First-principles data

ωB97M-V//ωB97X-D3(BJ) run on the gas-phase ion-pair formation e⁻ + W(PF3)2 → W(PF3)⁺ + PF3⁻ + e⁻ (remark: not checked against measurements) finished: thermochemical threshold energy at 0 K = 8.72 eV
r²SCAN+rVV10 run on β-Si3N4(0001) covered with NH2 (6.0 nm⁻²) and NH (6.0 nm⁻²), band of the antisymmetric deformation of SiH3 bonded to N (2 modes per cell) at the reacting site after the step N-H* + SiH3(NiPr2) → N-SiH3* + HNiPr2, 1.5 nm² cell (remark: such values missed their lab check in r2SCAN+rVV10; the product may have lower forms) finished: harmonic wavenumber of the band's lowest mode = 943 cm-1, harmonic wavenumber of the band's highest mode = 971 cm-1, harmonic wavenumber (as seen by a field normal to the surface) = 970 cm-1, harmonic wavenumber (as seen by a field parallel to the surface) = 947 cm-1